Simulation summary

compound; symmetry; system; method; remark; result
alpha-As2Se3; -; Al interstitial defect (Al_i); HSE06; "a lower state may be missing; this method missed its lab check"; "(+/3+) CTL above the VBM 0.71 eV; (+/3+) CTL below the CBM 1.35 eV"
Al7BN8; Cm, monoclinic; C on the N site (C_N), ordered alloy, substitution at a 2a site surrounded by 1 boron and 3 aluminum atoms, on average 1.83 Å away; DD-RSH-CAM; this method missed its lab check; "(2+/3+) CTL above the VBM 1.30 eV; (2+/3+) CTL below the CBM 4.62 eV; (+/2+) CTL above the VBM 1.77 eV; (+/2+) CTL below the CBM 4.15 eV"
zinc blende GaAs; F-43m, cubic; vanadium on the Ga site; HSE06; "spin-orbit coupling matters here, and is left out; less sure for a partly filled d or f shell; a charge may not be stable; this method missed its lab check"; "(−/0) CTL above the VBM 1.25 eV; (−/0) CTL below the CBM 0.11 eV"
alpha-TeO2; P4_12_12, tetragonal; N on the O site (N_O); DD-RSH-CAM; "an unsure finite-size correction; the host's gap may be too wide; this method missed its lab check"; "(2+/5+) CTL above the VBM 1.66 eV; (2+/5+) CTL below the CBM 3.27 eV"
In_Se point defect in suspended monolayer InSe; -; -; dielectric-dependent range-separated hybrid r2SCAN; "the same atoms are lower as another defect; such values missed their lab check"; "(0/+) CTL above the VBM 1.25 eV; (0/+) CTL below the CBM 1.92 eV; (+1/0) charge transition level relative to the vacuum level -5.69 eV"
Ti on Mo's site in free-standing monolayer 2H-MoTe2; -; -; rev-vdW-DF2; such values missed their lab check; "(2−/−) CTL above the VBM 1.09 eV; (2−/−) CTL below the CBM 0.02 eV; (-1/-2) charge transition level relative to the vacuum level -3.99 eV"
α-Ge; -; H interstitial defect (H_i), most favourable atomic arrangement for each defect charge; r²SCAN; -; "(−/+) CTL above the VBM 0.27 eV; pressure coefficient of the energy separation from the VBM up to the (+1/-1) level -26 meV/GPa; pressure coefficient of the (+1/-1) transition level relative to the conduction band, as depth below the CBM 72 meV/GPa"
InAl7N8; Cm; B on Al's site, an ordered alloy, on the 4b site with 4 N neighbours at a mean 1.89 Å; DD-RSH-CAM; -; "(+/3+) CTL above the VBM 0.43 eV; (+/3+) CTL below the CBM 4.79 eV; (0/+) CTL above the VBM 1.61 eV; (0/+) CTL below the CBM 3.61 eV"
C on Se's site in free-standing monolayer 1T-ZrSe2; -; -; rev-vdW-DF2; "a shallow level, mostly set by the cell's size; depends on the cell's size; one charge is never the lowest in HSE06 (negative U); such values missed their lab check"; "(2−/−) CTL above the VBM 0.41 eV; (2−/−) CTL below the CBM 0.05 eV; (-1/-2) charge transition level relative to the vacuum level -5.35 eV"
rutile MgF2; P42/mnm; P on F's site; HSE06; the host's gap may be too narrow; "(0/+) CTL above the VBM 5.16 eV; (0/+) CTL below the CBM 4.31 eV; (−/0) CTL above the VBM 6.67 eV; (−/0) CTL below the CBM 2.80 eV; (2−/−) CTL above the VBM 7.77 eV; (2−/−) CTL below the CBM 1.70 eV"
anatase TiO2; I4_1/amd, tetragonal; Pd interstitial defect (Pd_i); G₀W₀@r2SCAN + r2SCAN relaxation energies; "a lower state may be missing; less sure for a partly filled d or f shell; the host's gap is unsure; not converged with the cell's size; not checked against measurements"; (0/+) CTL above the VBM 3.18 eV
an extra Rh atom in hydrogenated amorphous silicon carbonitride (SiCN:H) with 39% H; -; mean over cells' lowest sites; r2SCAN+rVV10 on r2SCAN geometries; "not checked against measurements; the glass is a bond-switching model"; "(0/+) CTL above the VBM 1.70 eV; (−/0) CTL above the VBM 1.87 eV"
monoclinic HfO2; P21/c; interstitial F, net spin 1 μB at charge 0 and 0 μB at charge -1, in a metastable form at charge 0; HSE06; -; "(−/0) CTL above the VBM 1.23 eV; (−/0) CTL below the CBM 4.49 eV"
rutile SnO2; -; Zn on the Sn site (Zn_Sn), most favourable atomic arrangement for each defect charge; HSEsol; not checked against measurements; "(2−/−) CTL above the VBM 1.16 eV; pressure coefficient of the energy separation from the VBM up to the (-1/-2) level 0 meV/GPa; pressure coefficient of the (-1/-2) transition level relative to the conduction band, as depth below the CBM 54 meV/GPa"
an adatom of O on free-standing monolayer WSe2 (2H) under 4% biaxial tension; -; -; HSE06; "the same atoms are lower as another defect; such values missed their lab check"; "(0/+) CTL above the VBM -0.28 eV; (0/+) CTL below the CBM 1.76 eV; (+1/0) charge transition level relative to the vacuum level -5.87 eV"
Ge4Se3S; P-1; B on Ge's site, an ordered alloy, on the 2i site with 3 Se neighbours at a mean 2.55 Å; HSE06; not checked against measurements; "(−/+) CTL above the VBM 1.06 eV; (−/+) CTL below the CBM 0.42 eV"
cubic BAs; F-43m, cubic; W interstitial defect (W_i); HSE06; "a lower state may be missing; spin-orbit coupling matters here, and is left out; less sure for a partly filled d or f shell; a charge may not be stable; this method missed its lab check"; "(+/2+) CTL above the VBM 0.10 eV; (+/2+) CTL below the CBM 1.72 eV"
wurtzite GaN; P63mc; interstitial Ir, net spin 1 μB at charge 0 and 0 μB at charge -1; DD-r2SCAN; -; "(−/0) CTL above the VBM 2.83 eV; (−/0) CTL below the CBM 0.86 eV"
beta-Si3N4; P63/m; Si on N's site next to a vacancy of N, in its lowest form at each charge; DD-r2SCAN; "its two charges lie on unlike sites or axes; not checked against measurements"; "(0/+) CTL above the VBM 2.48 eV; pressure coefficient of the energy separation from the VBM up to the (+1/0) level 9 meV/GPa; pressure coefficient of the (+1/0) transition level relative to the conduction band, as depth below the CBM 5 meV/GPa"
HfZrO4; P2_1, monoclinic; S on the O site (S_O), ordered alloy, substitution at a 2a site surrounded by 2 zirconium, 1 hafnium and 1 oxygen atoms, on average 2.21 Å away; DD-RSH-CAM; a charge may not be stable; "(2+/4+) CTL above the VBM 2.06 eV; (2+/4+) CTL below the CBM 4.68 eV; (0/2+) CTL above the VBM 2.64 eV; (0/2+) CTL below the CBM 4.10 eV; (−/0) CTL above the VBM 6.04 eV; (−/0) CTL below the CBM 0.70 eV"
monoclinic ZrO2; P2_1/c, monoclinic; K on the Zr site (K_Zr); HSE06; the host's gap may be too narrow; "(−/0) CTL above the VBM 1.37 eV; (−/0) CTL below the CBM 3.89 eV; (3−/−) CTL above the VBM 1.71 eV; (3−/−) CTL below the CBM 3.56 eV"
cubic Sc2O3; Ia-3, cubic; As on the O site (As_O); DD-RSH-CAM; "an unsure finite-size correction; a charge may not be stable; the host's gap may be too wide; this method missed its lab check"; "(4+/5+) CTL above the VBM 2.76 eV; (4+/5+) CTL below the CBM 4.51 eV"
α-GeTe; -; F on the Te site (F_Te); HSE06; "spin-orbit coupling matters here, and is left out; this method missed its lab check"; "(−/+) CTL above the VBM 0.55 eV; (−/+) CTL below the CBM 0.17 eV"
Ag_B defect in a freestanding h-BN monolayer; -; -; HSE06; such values missed their lab check; "(0/+) CTL above the VBM -0.35 eV; (+1/0) charge transition level relative to the vacuum level -6.92 eV; (−/0) CTL above the VBM 3.22 eV; (0/-1) charge transition level relative to the vacuum level -3.35 eV; (2−/−) CTL above the VBM 5.69 eV; (-1/-2) charge transition level relative to the vacuum level -0.87 eV"